Simulation summary

crystal, case, functional, remark, "min. E_seg, E(most stable segregation site) − E(most stable site in bulk Rh) [eV]"
Sc at the Σ11 (113)[1-10] STGB of Rh (fcc), solute coverage 1.19 atoms/nm², DFT (r2SCAN), this method missed its lab check, -0.24